DFT results

Calculations on BaCaGe [Pnma] with DFT-r2SCAN yield a magnetic moment of 0.00 Bohr magnetons per atom.
With DFT-r2SCAN, we obtain for MnPdGe2 [P21/m] a calculated density of 7.94 g/cc, a decomposition energy (negative if stable) of 34 meV atom⁻¹, an atomisation energy per atom of 4.04 eV per atom and a DOS(EF) of 0.29 per eV per atom.
Calculations on Na2OsF7 [P-1] with DFT-r2SCAN yield a formation enthalpy of -2.45 eV per atom.
With DFT-r2SCAN, we obtain for Mg2TcO4 [Imm2] a calculated density of 4.59 g/cc, a decomposition energy (negative if stable) of -6 meV atom⁻¹ and an atomisation energy per atom of 5.43 eV per atom.
With r²SCAN+rVV10, we obtain for ferrous metasilicate [P21/c] a calculated electronic band gap of 0.96 eV.
With DFT-r2SCAN, we obtain for NaZnBi6 [P21/m] a magnetic moment of 0.00 Bohr magnetons per atom.
With spin-polarised G0W0@r²SCAN+U (with PBEsol+U's spin-orbit coupling added), we obtain for Mn4VO5 [I4/m] (start: r²SCAN+U) a G0W0 band gap with spin-orbit coupling (r2SCAN+U starting point) of 1.58 eV, a splitting between majority- and minority-spin conduction band minima (r²SCAN+U+G0W0, SOC included) of 0.00 eV and an onset of empty d states above the conduction band bottom in r2SCAN+U-based G0W0 with spin-orbit interaction of 1.86 eV.
Calculations on Ta15CrC16 [Im-3m] with DFT-r2SCAN yield a max. atomic moment of 2.26 Bohr magnetons, a net magnetization of 0.00 T, a magnitude of the spin polarization at the Fermi level of 0.00 % and an energy of the lowest non-ferromagnetic order relative to the ferromagnetic state of -12 meV per magnetic atom.
Calculations on La3Os3O11 [Pn-3] with DFT-r2SCAN (remark: the magnetic order is undecided) yield a max. atomic moment of 0.66 Bohr magnetons, a net magnetization of 0.06 T, a magnitude of the spin polarization at the Fermi level of 59 % and an energy of the lowest non-ferromagnetic order relative to the ferromagnetic state of -14 meV per magnetic atom.
Calculations on MnGaSi [P4mm] with DFT-r2SCAN yield a max. atomic moment of 2.38 Bohr magnetons, a net magnetization of 0.61 T, a magnitude of the spin polarization at the Fermi level of 32 % and an energy of the lowest non-ferromagnetic order relative to the ferromagnetic state of 19 meV per magnetic atom.
Calculations on Co4Ni7PdH [P4/mmm] with DFT-r2SCAN yield a bulk modulus B of 215 GPa.
Calculations on CaMgMnN2 [P-3m1] with DFT-HSE06 yield a calculated electronic band gap of 1.48 eV.